First-principles data

crystal, symmetry, case, method, remark, surface energy [J/m2]
Ag1 Bi2 Pt1, P-3m1, "(10-10) slab, 3.8 Å film", DFT (r2SCAN), -, 0.5
BaMg2S3, Immm, "(010) surface, 10.3 Å film", MACE-MPA-0 (machine-learned potential), -, 0.4
In1 Sb1 Sn1, P3m1, "(11-20) slab, 10.7 Å film", DFT (LDA), doubtful: it includes the strain energy of another functional's geometry, 0.5
C2 Mo1 U1, Pnma, "(001) slab, 16.5 Å film", HISS, doubtful: it includes the strain energy of another functional's geometry, 3.3